triclinic Li₃Ga(BO₃)₂ (P1̄), 600 K by DFT (r2SCAN) → lattice contribution to the thermal conductivity parallel to a 3.6 W/(m·K), κ_L,b 2.0 W/(m·K), κ_lat (c axis) 2.2 W/(m·K)
Gd3YO6 (R-3), at 300 K by DFT (r2SCAN) → lattice thermal conductivity 10 W/(m·K), κ_L (isotopically pure) 10 W/(m·K), lattice thermal conductivity of a polycrystal with 100 nm grains 5.0 W/(m·K), lattice thermal diffusivity 4.6 mm²/s, isochoric heat capacity Cv 2.20 MJ/(m³ K), heat-capacity-weighted anharmonic linewidth-to-frequency ratio in percent 1.7
orthorhombic Ba₃FeS₅ (Pnma), 300 K by r²SCAN+rVV10 (remark: metallic, and in good metals electrons carry most of the heat; the lattice part leaves out scattering by electrons, so may be too high) → lattice contribution to the thermal conductivity parallel to a 0.56 W/(m·K), κ_L,b 0.75 W/(m·K), κ_lat (c axis) 0.50 W/(m·K)
hexagonal La₂Si₃O₉ (P6₃/m), 600 K by DFT (r2SCAN) → lattice thermal conductivity 1.7 W/(m·K), κ_L (isotopically pure) 1.7 W/(m·K), lattice thermal conductivity of a polycrystal with 100 nm grains 1.6 W/(m·K), lattice thermal diffusivity 0.69 mm²/s, isochoric heat capacity Cv 2.51 MJ/(m³ K), heat-capacity-weighted anharmonic linewidth-to-frequency ratio in percent 4.4
tetragonal Ga₂Te₃ (digallium tritelluride) (I4₁md), 600 K by r²SCAN+rVV10 → lattice thermal conductivity 0.62 W/(m·K), κ_L (isotopically pure) 0.63 W/(m·K), lattice thermal conductivity of a polycrystal with 100 nm grains 0.49 W/(m·K), lattice thermal diffusivity 0.53 mm²/s, isochoric heat capacity Cv 1.18 MJ/(m³ K), heat-capacity-weighted anharmonic linewidth-to-frequency ratio in percent 6.1
hexagonal BeS (beryllium sulphide) (P6₃mc), 600 K by DFT (r2SCAN) → lattice thermal conductivity 41 W/(m·K), κ_L (isotopically pure) 42 W/(m·K), lattice thermal conductivity of a polycrystal with 100 nm grains 25 W/(m·K), lattice thermal diffusivity 16 mm²/s, isochoric heat capacity Cv 2.63 MJ/(m³ K), heat-capacity-weighted anharmonic linewidth-to-frequency ratio in percent 0.91
triclinic Na₂HfSi₂O₇ (P1̄), 300 K by DFT (r2SCAN) → lattice contribution to the thermal conductivity parallel to a 2.2 W/(m·K), κ_L,b 2.0 W/(m·K), κ_lat (c axis) 1.9 W/(m·K)
Mg2CrV3O8 (R-3), at 600 K by r²SCAN+U → lattice thermal conductivity 14 W/(m·K), κ_L (isotopically pure) 14 W/(m·K), lattice thermal conductivity of a polycrystal with 100 nm grains 8.8 W/(m·K), lattice thermal diffusivity 3.9 mm²/s, isochoric heat capacity Cv 3.58 MJ/(m³ K), heat-capacity-weighted anharmonic linewidth-to-frequency ratio in percent 1.7